{"formula": "Im-3m Nb(110) on I23 Bi12GeO20(110)", "xc": "r2SCAN+rVV10 with HSE06 band edges", "remark": "this method failed a lab check: a barrier's change between two metals on one substrate", "electron barrier [eV]": 0.837, "hole barrier [eV]": 2.53}
{"formula": "P6/mmm SrPd5(10-10) on R-3m KTbS2(10-14)", "xc": "r2SCAN+rVV10 with HSE06 band edges", "remark": "this method failed a lab check: a barrier's change between two metals on one substrate; 4f levels left out", "electron barrier [eV]": 1.55, "hole barrier [eV]": 1.59}
{"formula": "ScGe on Ge(110)", "xc": "r2SCAN with HSE06 band edges", "electron barrier [eV]": 0.597, "hole barrier [eV]": 0.0553}
{"formula": "Yb3Si5/Ge(001) metal-semiconductor junction", "xc": "r2SCAN with HSE06 band edges", "electron barrier [eV]": 0.249, "hole barrier [eV]": 0.404}